{"compound": "HfNbCSn", "system": "(10-10) film, about 8 Å thick, with Ge for the outermost Sn", "method": "DFT-HSE06", "electronic density of states near the Fermi level (within about 0.2 eV) [states/eV per atom]": 0.457}
{"compound": "Y2CN2O2", "space_group": "P-3m1", "method": "MVS", "computed band gap E_g [eV]": 4.8}